DFT results

* triclinic Cu5O2(AsO4)2 (space group P-1, #2): HSE06 electronic contribution to the dielectric constant 3.93, optical refractive index 1.98, linear birefringence 0.180, R (below E_g) 0.108, electronic polarisability 23.1 Å³ per formula unit